First-principles data

| compound | space group | system | method | remark | highest optical phonon frequency at Γ [cm⁻¹] |
|---|---|---|---|---|---|
| Sc2ZrN2 | Immm | - | PET-OMat-S (machine-learned potential) | without LO-TO splitting | 497 |
| orthorhombic MgSnPAs | I2_12_12_1 | - | DFT-r2SCAN | without LO-TO splitting | 339 |
| cubic ScAuIn | F-43m | - | PET-OMAD-S (machine-learned potential) | without LO-TO splitting | 192 |
| monoclinic InAl3P2Sb2 | Cm | +2% biaxial strain parallel to (001) | DFT-PBEsol | without LO-TO splitting | 407 |